DFT results

Sc$_{2}$O$_{2}$S (scandium oxysulfide) (P-3m1) by r2SCAN → one-dimensional rms displacement of Sc atoms at 0 K 0.041 Å, one-dimensional rms displacement of O atoms at 0 K 0.053 Å, one-dimensional rms displacement of S atoms at 0 K 0.048 Å
Sr$_{3}$AlSb$_{3}$ (Cmce) by r2SCAN+rVV10 → one-dimensional rms displacement of Sr atoms at 0 K 0.047 Å, one-dimensional rms displacement of Al atoms at 0 K 0.054 Å, one-dimensional rms displacement of Sb atoms at 0 K 0.041 Å
LiLuW2O8 (P2/c) by r2SCAN → one-dimensional rms displacement of Li atoms at 0 K 0.096 Å, one-dimensional rms displacement of Lu atoms at 0 K 0.032 Å, one-dimensional rms displacement of W atoms at 0 K 0.029 Å, one-dimensional rms displacement of O atoms at 0 K 0.056 Å
Zr$_{2}$FePtSb$_{2}$ (I-42d) by r2SCAN → one-dimensional rms displacement of Zr atoms at 0 K 0.034 Å, one-dimensional rms displacement of Fe atoms at 0 K 0.039 Å, one-dimensional rms displacement of Pt atoms at 0 K 0.029 Å, one-dimensional rms displacement of Sb atoms at 0 K 0.032 Å